{"compound": "TaNb2Ru3", "space_group": "#51", "method": "r2SCAN", "elastic tensor component C11 [GPa]": 376, "elastic tensor component C12 [GPa]": 145, "elastic tensor component C13 [GPa]": 216, "elastic tensor component C22 [GPa]": 441, "elastic tensor component C23 [GPa]": 169, "elastic tensor component C33 [GPa]": 389}
{"compound": "Ca3Cu2Ge3", "space_group": "Cmcm", "method": "r2SCAN", "elastic tensor component C44 [GPa]": 38.5, "elastic tensor component C55 [GPa]": 51.6, "elastic tensor component C66 [GPa]": 46.7}
{"compound": "Y2RhAuAl4", "space_group": "Amm2", "method": "r2SCAN", "elastic tensor component C44 [GPa]": 49.3, "elastic tensor component C55 [GPa]": 60.2, "elastic tensor component C66 [GPa]": 93.2}
{"compound": "HfCuB", "space_group": "Cmcm", "method": "r2SCAN", "elastic tensor component C11 [GPa]": 303, "elastic tensor component C12 [GPa]": 122, "elastic tensor component C13 [GPa]": 122, "elastic tensor component C22 [GPa]": 327, "elastic tensor component C23 [GPa]": 90.9, "elastic tensor component C33 [GPa]": 383}
{"compound": "MnAl2Sb2(PO4)6", "space_group": "R-3", "method": "r2SCAN+U", "elastic tensor component C15 [GPa]": 7.1}
{"compound": "YScSi2", "space_group": "#38", "method": "r2SCAN", "elastic tensor component C11 [GPa]": 202, "elastic tensor component C12 [GPa]": 69.7, "elastic tensor component C13 [GPa]": 30.2, "elastic tensor component C22 [GPa]": 173, "elastic tensor component C23 [GPa]": 49.1, "elastic tensor component C33 [GPa]": 214}
{"compound": "BaSrMgSi2O7", "space_group": "P21", "method": "r2SCAN", "elastic tensor component C44 [GPa]": 55.3, "elastic tensor component C55 [GPa]": 46.0, "elastic tensor component C66 [GPa]": 42.1, "elastic tensor component C15 [GPa]": -2.4, "elastic tensor component C25 [GPa]": 1.6, "elastic tensor component C35 [GPa]": -2.9}
{"compound": "Ag5ScSe4", "space_group": "#12", "method": "r2SCAN", "elastic tensor component C46 [GPa]": -0.5}
{"compound": "Sr2AgZn", "space_group": "#38", "method": "r2SCAN", "elastic tensor component C11 [GPa]": 47.5, "elastic tensor component C12 [GPa]": 23.6, "elastic tensor component C13 [GPa]": 21.6, "elastic tensor component C22 [GPa]": 37.0, "elastic tensor component C23 [GPa]": 21.6, "elastic tensor component C33 [GPa]": 34.2}
{"compound": "In2Se5", "space_group": "Cc", "method": "r2SCAN+rVV10", "elastic tensor component C11 [GPa]": 55.1, "elastic tensor component C12 [GPa]": 12.6, "elastic tensor component C13 [GPa]": 10.7, "elastic tensor component C22 [GPa]": 37.2, "elastic tensor component C23 [GPa]": 13.2, "elastic tensor component C33 [GPa]": 30.6}
{"compound": "C6H4N6O8Pb3", "space_group": "#15", "method": "r2SCAN+rVV10", "elastic tensor component C44 [GPa]": 6.9, "elastic tensor component C55 [GPa]": 23.6, "elastic tensor component C66 [GPa]": 9.3, "elastic tensor component C15 [GPa]": 10.2, "elastic tensor component C25 [GPa]": 1.3, "elastic tensor component C35 [GPa]": 1.1}
{"compound": "Y6Ag5Ga", "space_group": "Cmmm", "method": "r2SCAN", "elastic tensor component C11 [GPa]": 117, "elastic tensor component C12 [GPa]": 44.3, "elastic tensor component C13 [GPa]": 55.0, "elastic tensor component C22 [GPa]": 117, "elastic tensor component C23 [GPa]": 54.3, "elastic tensor component C33 [GPa]": 107}
{"compound": "AgV3O8", "space_group": "#12", "method": "r2SCAN", "remark": "elastically unstable", "elastic tensor component C46 [GPa]": 26.0}
{"compound": "Cs3AuCl2", "space_group": "Immm", "method": "r2SCAN+rVV10", "elastic tensor component C11 [GPa]": 21.9, "elastic tensor component C12 [GPa]": 3.3, "elastic tensor component C13 [GPa]": 18.0, "elastic tensor component C22 [GPa]": 36.2, "elastic tensor component C23 [GPa]": 3.4, "elastic tensor component C33 [GPa]": 22.7}
{"compound": "IrS2 (iridium disulfide)", "space_group": "#12", "method": "r2SCAN", "elastic tensor component C11 [GPa]": 315, "elastic tensor component C12 [GPa]": 97.7, "elastic tensor component C13 [GPa]": 96.3, "elastic tensor component C22 [GPa]": 277, "elastic tensor component C23 [GPa]": 70.6, "elastic tensor component C33 [GPa]": 119}
{"compound": "1T-vanadium(II) chloride", "method": "r2SCAN+U+rVV10", "elastic tensor component C11 [GPa]": 73.6, "elastic tensor component C12 [GPa]": 18.1, "elastic tensor component C13 [GPa]": 11.2, "elastic tensor component C33 [GPa]": 27.5, "elastic tensor component C44 [GPa]": 7.5, "elastic tensor component C14 [GPa]": -3.6}
{"compound": "RbAlF4", "space_group": "P4/mbm", "method": "r2SCAN", "elastic tensor component C11 [GPa]": 107, "elastic tensor component C12 [GPa]": 29.3, "elastic tensor component C13 [GPa]": 24.9, "elastic tensor component C33 [GPa]": 93.8, "elastic tensor component C44 [GPa]": 24.2, "elastic tensor component C66 [GPa]": 72.1}
{"compound": "CaY2ScBi4", "space_group": "#10", "method": "r2SCAN+rVV10", "elastic tensor component C44 [GPa]": 41.6, "elastic tensor component C55 [GPa]": 40.9, "elastic tensor component C66 [GPa]": 26.8, "elastic tensor component C15 [GPa]": -19.0, "elastic tensor component C25 [GPa]": 19.1, "elastic tensor component C35 [GPa]": -0.6}
{"compound": "TiO2(B)", "space_group": "C2/m", "method": "r2SCAN", "elastic tensor component C11 [GPa]": 305, "elastic tensor component C12 [GPa]": 155, "elastic tensor component C13 [GPa]": 138, "elastic tensor component C22 [GPa]": 341, "elastic tensor component C23 [GPa]": 120, "elastic tensor component C33 [GPa]": 324}
{"compound": "Li5AuO4", "space_group": "#12", "method": "r2SCAN", "elastic tensor component C44 [GPa]": 54.2, "elastic tensor component C55 [GPa]": 71.9, "elastic tensor component C66 [GPa]": 39.6, "elastic tensor component C15 [GPa]": 14.9, "elastic tensor component C25 [GPa]": 6.5, "elastic tensor component C35 [GPa]": 29.1}
{"compound": "C5H6N10O", "space_group": "P-1", "method": "r2SCAN+rVV10", "elastic tensor component C24 [GPa]": -8.2, "elastic tensor component C25 [GPa]": -6.1, "elastic tensor component C26 [GPa]": 2.0, "elastic tensor component C34 [GPa]": -11.4, "elastic tensor component C35 [GPa]": 1.3, "elastic tensor component C36 [GPa]": 2.6}
{"compound": "WIr5Ga4", "space_group": "#123", "method": "r2SCAN", "elastic tensor component C11 [GPa]": 474, "elastic tensor component C12 [GPa]": 134, "elastic tensor component C13 [GPa]": 215, "elastic tensor component C33 [GPa]": 314, "elastic tensor component C44 [GPa]": 102, "elastic tensor component C66 [GPa]": 91.7}
{"compound": "PdCu6Ge", "space_group": "P-6m2", "method": "r2SCAN", "elastic tensor component C11 [GPa]": 229, "elastic tensor component C12 [GPa]": 134, "elastic tensor component C13 [GPa]": 110, "elastic tensor component C33 [GPa]": 257, "elastic tensor component C44 [GPa]": 38.8}
{"compound": "Ca3(BO3)2 (calcium orthoborate)", "space_group": "#2", "method": "r2SCAN", "elastic tensor component C24 [GPa]": -18.9, "elastic tensor component C25 [GPa]": 6.2, "elastic tensor component C26 [GPa]": -25.6, "elastic tensor component C34 [GPa]": 3.7, "elastic tensor component C35 [GPa]": -3.8, "elastic tensor component C36 [GPa]": 1.1}
{"compound": "MnRu3Al2", "space_group": "#65", "method": "r2SCAN", "elastic tensor component C11 [GPa]": 401, "elastic tensor component C12 [GPa]": 105, "elastic tensor component C13 [GPa]": 146, "elastic tensor component C22 [GPa]": 399, "elastic tensor component C23 [GPa]": 144, "elastic tensor component C33 [GPa]": 353}
{"compound": "Y4GaTeS2", "space_group": "#10", "method": "r2SCAN", "elastic tensor component C44 [GPa]": 60.3, "elastic tensor component C55 [GPa]": 56.6, "elastic tensor component C66 [GPa]": 47.6, "elastic tensor component C15 [GPa]": -15.3, "elastic tensor component C25 [GPa]": 23.4, "elastic tensor component C35 [GPa]": 9.3}
{"compound": "C6H14AgClN2O4", "space_group": "P21/m", "method": "r2SCAN+rVV10", "elastic tensor component C11 [GPa]": 32.1, "elastic tensor component C12 [GPa]": 14.2, "elastic tensor component C13 [GPa]": 6.1, "elastic tensor component C22 [GPa]": 39.3, "elastic tensor component C23 [GPa]": 12.4, "elastic tensor component C33 [GPa]": 25.9}
{"compound": "CuMnScSe3", "space_group": "#11", "method": "r2SCAN", "remark": "elastically unstable", "elastic tensor component C11 [GPa]": 102, "elastic tensor component C12 [GPa]": 33.5, "elastic tensor component C13 [GPa]": 38.7, "elastic tensor component C22 [GPa]": 143, "elastic tensor component C23 [GPa]": 36.0, "elastic tensor component C33 [GPa]": 111}
{"compound": "Sr2RhPtIn4", "space_group": "#38", "method": "r2SCAN", "elastic tensor component C11 [GPa]": 96.6, "elastic tensor component C12 [GPa]": 67.3, "elastic tensor component C13 [GPa]": 32.6, "elastic tensor component C22 [GPa]": 109, "elastic tensor component C23 [GPa]": 38.7, "elastic tensor component C33 [GPa]": 67.0}
{"compound": "PtSeS", "space_group": "#156", "method": "r2SCAN+rVV10", "elastic tensor component C11 [GPa]": 195, "elastic tensor component C12 [GPa]": 60.1, "elastic tensor component C13 [GPa]": 29.5, "elastic tensor component C33 [GPa]": 25.2, "elastic tensor component C44 [GPa]": 26.8, "elastic tensor component C14 [GPa]": -16.9}
{"compound": "Ca5Au2Ga", "space_group": "I4/mcm", "method": "r2SCAN", "elastic tensor component C11 [GPa]": 59.6, "elastic tensor component C12 [GPa]": 31.8, "elastic tensor component C13 [GPa]": 28.8, "elastic tensor component C33 [GPa]": 49.9, "elastic tensor component C44 [GPa]": 18.6, "elastic tensor component C66 [GPa]": 25.7}
{"compound": "Li4(O2)9", "space_group": "#14", "method": "r2SCAN", "elastic tensor component C46 [GPa]": -1.8}